First-principles data

AgSn2Te3 in Immm, +3% uniaxial strain along [010], other dimensions held by DFT (r2SCAN) (remark: without LO-TO splitting) → highest phonon wavenumber at q = 0 (without LO–TO splitting) 116 cm^-1
Ba4NiZn in P4/mmm by hybrid DFT (HSE06) → theoretical E_g 0.00 eV
RbLiCdS2 in I-4m2 by PET-MAD-S 1.6+D3(BJ) (machine-learned potential) → wavenumber of the lowest-lying optical phonon at the Brillouin zone centre (negative if imaginary) 56.26 cm^-1
Al4P2AsSb in P-4m2 by DFT (PBEsol) → theoretical smallest valence-to-conduction band gap at the same k-point 0.807 eV
ordered InAs0.8Sb0.2 in I-4m2 by SOGGA → elastic stiffness constant C44 31.61 GPa, Poisson's ratio (Hill) 0.306, empirical Vickers hardness estimate 3.653 GPa, polycrystalline longitudinal sound velocity 3.906 km/s, speed of sound (shear waves, polycrystal) 2.065 km/s, elastic Debye temperature θ_D 223.3 K
TiPtCu in P-6m2 by DFT (PBEsol) → volume per atom 14.2 A^3/atom
GaAl2P2As in P3m1, +2% uniaxial strain along [11-20], other dimensions held by DFT (r2SCAN) → average nearest-neighbor distance 2.388 angstrom, shortest Ga nearest-neighbour distance 2.394 angstrom, longest center-to-vertex distance in the Ga coordination polyhedron 2.460 angstrom
Mo10AlSn in C2/m by DFT (PBEsol) → formation energy 0.07 eV atom⁻¹
β-TiCu3, -1% uniaxial deformation along [100] by PET-OMAD-S (machine-learned potential) → energy relative to the unstrained structure 0.900 meV/atom, uniaxial stress (+ tensile, − compressive) -2.235 GPa
Mg3Pb3Se5Te in P3m1 by vdW-DF3-opt1 → effective mass of electrons 0.59 m_0
ZnCd3S2Se2 in Cm by hybrid DFT (HSE06) → volume per atom 25.7 A^3/atom
GePbCSn in P-4m2 by MACE-MPA-0 (machine-learned potential) → Hill shear modulus 20.37 GPa, isotropic Young's modulus in the Voigt–Reuss–Hill (VRH) scheme 54.73 GPa, elastic stiffness constant C11 85.41 GPa, elastic stiffness constant C12 34.10 GPa, elastic stiffness constant C13 50.15 GPa, elastic stiffness constant C33 86.93 GPa
Mn2InGe in P4/mmm by AM05 (remark: doubtful: it includes the strain energy of another functional's geometry) → formation energy 0.15 eV atom⁻¹
AgCr2BiF8 in I422 by EV93 → maximum atom-resolved spin moment 3.695 Bohr magnetons
Ag2ZnSiO4 in Pc, -1% uniaxial deformation along [001] by PET-MAD-S 1.6 (machine-learned potential) → wavenumber of the lowest-lying optical phonon at the Brillouin zone centre (negative if imaginary) 45.04 cm^-1
AlSc3Ru2 in P4/mmm, constrained to the MgSc3Ru2 lattice by revTPSS → theoretical E_g 0.00 eV
zincblende BeSe, +0.8% equibiaxial strain in (110) by DFT (r2SCAN) → mass density 4.184 g/cc, average nearest-neighbor distance 2.241 angstrom, shortest Se nearest-neighbour distance 2.241 angstrom, longest center-to-vertex distance in the Se coordination polyhedron 2.252 angstrom, strain perpendicular to the (110) plane -0.358 % [measured: unstrained BeSe (sphalerite, F-43m): density = 4.315 g/cm³]
ordered GaP0.8Sb0.2 in Imm2, +1% equibiaxial strain in (100) by DFT (PBEsol) (remark: without LO-TO splitting) → highest phonon wavenumber at q = 0 (without LO–TO splitting) 366 cm^-1
CaMn2P2 in P-3m1, -1.5% uniaxial deformation along [0001] by hybrid DFT (HSE06) (remark: doubtful) → energy relative to the unstrained structure 1.358 meV/atom, uniaxial stress (+ tensile, − compressive) -1.428 GPa
HfNbWAl9 in Fmm2 by rev-vdW-DF2 → theoretical E_g 0.00 eV
La2Rh2Sb in Immm by optB88-vdW → volume per atom 23.5 A^3/atom
MoNiCu2 in P4mm by DFT (r2SCAN) → lattice parameter a 2.597 angstrom, unit cell dimension c 7.242 angstrom, mass density 9.580 g/cc, average nearest-neighbor distance 2.516 angstrom
MgPbSe2 in P-3m1 by DFT (PBEsol) → elastic stiffness constant C13 38.45 GPa, elastic stiffness constant C33 117.0 GPa, elastic stiffness constant C44 37.02 GPa, Poisson's ratio (Hill) 0.283, polycrystalline longitudinal sound velocity 3.842 km/s, speed of sound (shear waves, polycrystal) 2.115 km/s
TaIrSn in F-43m by rev-vdW-DF2 → effective mass of electrons 0.28 m_0